Ca3GeS4 in No. 25 | r2SCAN | effective e33 along the optimum direction 1.28 C m⁻² | maximum longitudinal piezoelectric strain constant 11.9 pC/N | maximum shear piezoelectric charge constant 31.2 pC/N | hydrostatic piezoelectric strain coefficient (magnitude) 2.7 pC/N | maximum longitudinal piezoelectric voltage coefficient 38.9 mV m/N | maximum thickness-mode electromechanical coupling coefficient k_t² 2.8 %
MgInAlS4 in No. 82, free carriers (electrons) | HSE06 + spin-orbit coupling | peak thermoelectric power factor per relaxation time at 300 K 2.2 ×10¹⁰ W/(m K² s) | peak thermoelectric power factor per relaxation time at 600 K 6.0 ×10¹⁰ W/(m K² s) | peak thermoelectric power factor per relaxation time at 900 K 11 ×10¹⁰ W/(m K² s)